According to SCAN, Pb2TiS3Se3 in P3m1 has a density of states within about 0.2 eV of the Fermi level of 0.178 states/eV per atom.
At the WC level, MgRuPdIn intermetallic in F-43m shows a density of states within about 0.2 eV of the Fermi level of 0.442 states/eV per atom and a mean Fermi velocity of 5.286 10⁵ m/s.
According to r2SCAN+SOC, Mg2ScSn intermetallic in P4/mmm (+2.4% biaxial strain parallel to (001)) has a density of states within about 0.2 eV of the Fermi level of 0.368 states/eV per atom, a mean Fermi velocity of 6.507 10⁵ m/s, an energy relative to the unstrained cell of 10.71 meV/atom and a mean in-plane stress, positive in tension of 3.170 GPa.
At the AM05 level, Nb2CuC (niobium copper carbide) in P63/mmc shows a density of states within about 0.2 eV of the Fermi level of 0.726 states/eV per atom.
According to rSCAN, BaMgPd2Zn2 in P-3m1 has a density of states within about 0.2 eV of the Fermi level of 0.409 states/eV per atom.
According to r2SCAN meta-GGA, B2 MnPd (remark: not the ground state) has a density of states within about 0.2 eV of the Fermi level of 0.507 states/eV per atom, a spin polarisation near the Fermi level of -46.09 % and a largest spin moment on one atom of 4.237 μB. Experiment gives MnPd (P4/mmm) an ordered moment of 4.4 μB (for Mn, neutron diffraction).
According to HSE06 hybrid DFT, MnP-type ruthenium monophosphide has a density of states within about 0.2 eV of the Fermi level of 0.369 states/eV per atom.
According to HSE03, Mn3FeAl4 intermetallic in P4/mmm (+1.5% biaxial strain parallel to (110)) (remark: doubtful: it relaxed to a cell whose proportions differ from the given one's by over 8%) has a density of states within about 0.2 eV of the Fermi level of 0.363 states/eV per atom, a spin polarisation near the Fermi level of -53.59 %, a largest spin moment on one atom of 4.071 μB, an energy relative to the unstrained cell of 3.493 meV/atom and a mean in-plane stress, positive in tension of 1.349 GPa.
According to BLYP, Ni7Al intermetallic in I4/mmm has a density of states within about 0.2 eV of the Fermi level of 1.250 states/eV per atom, a spin polarisation near the Fermi level of -67.29 % and a largest spin moment on one atom of 0.447 μB.
According to HSE06 hybrid DFT, PSiW2 in P4mm has a density of states within about 0.2 eV of the Fermi level of 0.234 states/eV per atom, a mean Fermi velocity of 7.179 10⁵ m/s, a shear modulus (Hill average) of 192.7 GPa, a Young's modulus (Hill average) of 464.6 GPa, an elastic constant C11 of 464.3 GPa and an elastic constant C12 of 179.6 GPa.
According to DFT (PBEsol), NbAuLi intermetallic in Cmme (at a pressure of 12 GPa) has a density of states within about 0.2 eV of the Fermi level of 0.519 states/eV per atom.
At the SCAN+rVV10 level, YGaH6 (yttrium gallium hydride) in R-3m (+1% biaxial strain parallel to (0001)) shows a density of states within about 0.2 eV of the Fermi level of 0.071 states/eV per atom, an energy relative to the unstrained cell of 0.708 meV/atom and a mean in-plane stress, positive in tension of 1.706 GPa.
At the DFT-LDA level, Mg4IrCuIn2 intermetallic in P-6m2 shows a density of states within about 0.2 eV of the Fermi level of 0.368 states/eV per atom.
According to HSE06 hybrid DFT, Ba2ErO6P in Fm-3m has a density of states within about 0.2 eV of the Fermi level of 0.715 states/eV per atom, a spin polarisation near the Fermi level of -100 % and a largest spin moment on one atom of 2.939 μB.
According to r2SCAN+D3(BJ)-ATM, Ag7Cu in Fmmm has a density of states within about 0.2 eV of the Fermi level of 0.260 states/eV per atom.
According to LAK, LaAg3Al2 in Cmmm has a density of states within about 0.2 eV of the Fermi level of 0.394 states/eV per atom.
According to SG4, Mg3Hf4Zr2 intermetallic in P-1 has a density of states within about 0.2 eV of the Fermi level of 0.579 states/eV per atom.
At the HSE12 level, La3Sb2Te in P-3m1 shows a density of states within about 0.2 eV of the Fermi level of 0.286 states/eV per atom.
At the vdW-DF3-opt1 level, RuRhGa2 intermetallic in P4/mmm shows a density of states within about 0.2 eV of the Fermi level of 0.367 states/eV per atom and a mean Fermi velocity of 5.956 10⁵ m/s.
At the optB88-vdW level, LaIr2 in Fd-3m shows a density of states within about 0.2 eV of the Fermi level of 0.567 states/eV per atom.
At the rev-vdW-DF2 level, Mg5Zr3 in I4/mmm shows a density of states within about 0.2 eV of the Fermi level of 1.076 states/eV per atom.
At the DFT-LDA level, LaCu2Au intermetallic in P4/mmm (keeping the LaPd2Au lattice) shows a density of states within about 0.2 eV of the Fermi level of 0.620 states/eV per atom and a mean Fermi velocity of 4.586 10⁵ m/s.
At the WC level, AgSn2 intermetallic in Fm-3m (-0.8% biaxial strain parallel to (111)) (remark: doubtful) shows a density of states within about 0.2 eV of the Fermi level of 0.525 states/eV per atom and a mean Fermi velocity of 10.19 10⁵ m/s.
According to SCAN, IrRuGe4 (iridium ruthenium germanide) in P4/mmm has a density of states within about 0.2 eV of the Fermi level of 0.670 states/eV per atom.